[r2SCAN] RhPt2Cu5 (space group I4/mmm): lattice parameter a = 5.381 Å, c = 7.098 Å
[PBEsol+DMFT] MgCo2B2 (space group I4/mmm): maximum PM-phase persistent d-shell moment = 0.028 Bohr magnetons, maximum instantaneous local moment of a d shell = 1.375 Bohr magnetons, quasiparticle mass renormalisation = 1.238
[rev-vdW-DF2] Al4Se3SCl4 (space group P3m1): C44 = 5.39 GPa, ω_max(Γ) of the simulation cell = 554.3 cm^-1, alloy formation enthalpy from the P3m1 parent compounds AlSCl and AlSeCl = 2.165 meV atom⁻¹, Poisson's ratio (Voigt–Reuss–Hill average) = 0.267
[HSE06] Pt2Sn3 (space group P6_3/mmc), substitutional copper on the platinum site, 25% Cu: density of states N(E) averaged over approximately E_F ± 0.4 eV = 0.274 states/eV per atom
[BEEF-vdW] ordered Mg3PdAl0.5Ga0.5 (space group Pmm2) (remark: doubtful: it relaxed to a cell whose proportions differ from the given one's by over 8%): V/N = 19.5 A^3/atom
[HSE06] ordered Mn2Zr0.5Ti0.5Se4 (space group P-1): calculated energy band gap = 0.00 eV
[r2SCAN] SnSeTe (space group Pnma), (010) face, 6.0 Å film: calculated direct gap E_g,dir = 1.107 eV
[PBEsol] Ba4Sn3GeO12 (space group P1): electron effective mass = 0.46 m_e
[PBEsol] cubic titanium trialuminide, substitutional lead on the titanium site, 12.5% Pb: density of states N(E) averaged over approximately E_F ± 0.4 eV = 0.572 states/eV per atom
[LDA] Ti2HgCl4 (space group P-1): calculated energy gap between occupied and unoccupied states = 0.191 eV
[r2SCAN] Tl2MnBr4Cl2 (space group I4/mmm): V/N = 28.6 A^3/atom
[MS-B86bl] Ca3Pd2Au (space group Cmmm), (010) face, 14.8 Å film: work function Φ = 2.58 eV
[BLYP] Li2YScSe4 (space group P2/m), neutral antisite yttrium on the lithium sublattice (site 2 of 2), 32-atom cell, from the pure elements (remark: doubtful: it includes the strain energy of another functional's geometry): energy of formation = -0.12 eV
[MACE-MPA-0 (machine-learned potential)] Sr2CaP2O8 (space group R-3m): C44 = 36.30 GPa, Poisson's ratio (Voigt–Reuss–Hill average) = 0.299, speed of sound (longitudinal, polycrystalline) = 6.028 km/s, isotropic aggregate V_S = 3.227 km/s, elastic Debye temperature θ_D = 458.0 K
[MGGAC] HfTiSi (space group Pnma), (010) face, 9.1 Å film: work function Φ = 3.93 eV
[PBEsol] CsRbLa2O4 (space group P-6m2): lowest zone-centre optic mode frequency (negative when imaginary) = 34.77 cm^-1
[LDA] PdAu2In (space group P4/mmm): density of states N(E) averaged over approximately E_F ± 0.4 eV = 0.405 states/eV per atom
[PBEsol] SrNi2Ga2, (001) film, about 9 Å thick (on the ordered crystal's own axes), with Au for the outermost Ni: work function Φ = 4.26 eV
[LDA] CoCuInSb (space group Pmn2_1): E_f = 0.09 eV per atom
[r2SCAN] Zr5NbAu2 (space group P-4m2): V/N = 20.3 A^3/atom
[PET-OMat-S (machine-learned potential)] CrGe2 (space group Pnma): V/N = 14.5 A^3/atom
[HSE06] Ca3SeC3 (space group P-6m2): calculated energy band gap = 1.95 eV
[r2SCAN0] NaTlS3 (space group Cm): calculated largest gap near E_F = 2.861 eV, calculated energy gap between occupied and unoccupied states = 2.861 eV
[r2SCAN+rVV10] In6GaSb7 (space group P1), neutral Ga-on-Sb antisite (site 7 of 7), 28-atom cell, from the pure elements (remark: doubtful: it includes the strain energy of another functional's geometry): energy of formation = 1.51 eV